The (001) surface of RhPt2 in I41/amd (5.8 Å film) was studied in r²SCAN+rVV10 (remark: doubtful: it includes the strain energy of another functional's geometry), where its γ_surf equals 2.73 J m⁻².
Within PBEsol, the (110) surface plane of Al₂MnV in F4̄3m, cubic (12.4 Å film) is found to have a γ_surf of 2.21 J m⁻².
Within HSE06, the (110) surface plane of MoNb₄ in I4/m, tetragonal (15.4 Å film) (remark: doubtful: it includes the strain energy of another functional's geometry) is found to have a γ_surf of 2.52 J m⁻².
The (100) surface plane of PtRh₂Ru in I4̄m2, tetragonal (7.6 Å film) was studied in HSE06 (remark: doubtful: it includes the strain energy of another functional's geometry), where its γ_surf equals 2.80 J m⁻².
Within LDA, the (110) surface plane of ZnCoRhTa in F4̄3m, cubic (6.4 Å film) (remark: doubtful: it includes the strain energy of another functional's geometry) is found to have a γ_surf of 2.64 J m⁻².
The (100) surface plane of Mo₂MgSi₂ in P4/mbm, tetragonal (6.6 Å film) was studied in r2SCAN, where its γ_surf equals 2.60 J m⁻².
Within PET-MAD-S 1.6 (machine-learned potential), the (110) surface plane of Al₂RhTa in P4/mmm, tetragonal (8.3 Å film) is found to have a γ_surf of 2.12 J m⁻².
Within GAM, the (110) surface of AgCu4 in I4/mmm (3.8 Å film) (remark: doubtful: it includes the strain energy of another functional's geometry) is found to have a γ_surf of 1.14 J m⁻².
Within PET-MAD-S 1.6 (machine-learned potential), the (001) surface plane of Pd₂Sr₃As₃ in Cmcm, orthorhombic (7.9 Å film) is found to have a γ_surf of 0.75 J m⁻².
The (101̄0) surface plane of thallium nitrite in P3₁21, trigonal (15.9 Å film) was studied in HSE06 (remark: doubtful: the cells may differ in a second way, such as a distortion that only some of them made, so their differences needn't come from the stated change), where its γ_surf equals 0.04 J m⁻².
The (110) surface of Pd8Si2S in C2/m (3.8 Å film) was studied in PBEsol, where its γ_surf equals 1.57 J m⁻².
The (100) surface plane of potassium trisulfide in Cmc2₁, orthorhombic (14.3 Å film) was studied in PET-OMAD-S (machine-learned potential), where its γ_surf equals 0.25 J m⁻².
Within vdW-DF3-opt2, the (110) surface of Pt2Pd3Cu in P4/mmm (3.9 Å film) (remark: doubtful: it includes the strain energy of another functional's geometry) is found to have a γ_surf of 2.05 J m⁻².
The (112̄0) surface plane of KFrCl₂ in R3̄m, rhombohedral (9.3 Å film) was studied in HSE06, where its γ_surf equals 0.19 J m⁻².
The (10-10) surface of Rb2LiCrI6 in P-3m1 (13.6 Å film) was studied in PET-OMat-S (machine-learned potential), where its γ_surf equals 0.04 J m⁻².
Within r2SCAN, the (001) surface plane of Sn₄Cu₂Ni in C2/m, monoclinic (15.4 Å film) is found to have a γ_surf of 0.71 J m⁻².
Experiment gives Ti (phase not stated) a mean surface energy of 1.7 J/m² (high temperature, printed temperature unit doubtful). Within r2SCAN, the (101̄1) surface plane of omega-phase titanium (11.4 Å film) is found to have a γ_surf of 2.21 J m⁻².
The (110) surface plane of MgCa₂Ba in P4mm, tetragonal (11.6 Å film) was studied in r2SCAN, where its γ_surf equals 0.46 J m⁻².
Within r2SCAN, the (001) surface of Pd8Al in I4/mmm (3.9 Å film) is found to have a γ_surf of 1.76 J m⁻².
Within EAM (force field), the (001) surface plane of Pd₅Pt₂ in C2/m, monoclinic (18.2 Å film) is found to have a γ_surf of 1.79 J m⁻².
Within PBEsol, the (100) surface of InGaNSb in Pmn21 (5.7 Å film) is found to have a γ_surf of 0.54 J m⁻².
Within PBEsol, the (001) surface plane of magnesium tetraboride in Pnma, orthorhombic (3.7 Å film) is found to have a γ_surf of 2.32 J m⁻².
The (110) surface plane of RuTaLiSi in F4̄3m, cubic (6.4 Å film) was studied in r2SCAN, where its γ_surf equals 2.29 J m⁻².
Within rMS-RPBEl, the (010) surface plane of TiZrN in C2/m, monoclinic (9.5 Å film) (remark: doubtful: it includes the strain energy of another functional's geometry) is found to have a γ_surf of 2.15 J m⁻².